Calculated properties

DFT-PBEsol run on Cd3S2Se in R3m finished: CBM effective mass = 0.09 m₀
MACE-MPA-0 (machine-learned potential) run on Ti2RuNiAs2 in I-42d, No. 122 finished: shear modulus (VRH average) = 50.11 GPa, Hill Young's modulus EH = 136.3 GPa, elastic constant C11 = 225.8 GPa, elastic constant C12 = 136.0 GPa, elastic constant C13 = 129.4 GPa, elastic constant C33 = 222.6 GPa